| Formula | Space group | System | Functional | Remark | Result |
|---|---|---|---|---|---|
| Ga$_{4}$NPAs$_{2}$ | P$\bar{4}$m2 | - | evGW0@r2SCAN | - | theoretical maximum gap around the Fermi energy 0.621 eV; theoretical ε(lowest unoccupied) − ε(highest occupied) 0.621 eV |
| Ca$_{3}$Ta$_{3}$WN$_{8}$ | R$\bar{3}$m | C-on-N substitution (6-fold site), substitution level 1/16 | BEEF-vdW | doubtful: it includes the strain energy of another functional's geometry | substitutional energy 1.83 eV |
| In$_{3}$Sb$_{2}$ | P$\bar{3}$m1 | - | r2SCAN+SOC | - | density of states N(E) averaged over approximately E$_{F}$ ± 0.2 eV 0.340 states/eV per atom |
| Mg$_{2}$Cd$_{3}$S$_{3}$Te$_{2}$ | R3m | (11$\bar{2}$0) surface, film thickness 8.5 Å | sX-LDA | doubtful: it includes the strain energy of another functional's geometry | surface energy σ 0.39 J m⁻² |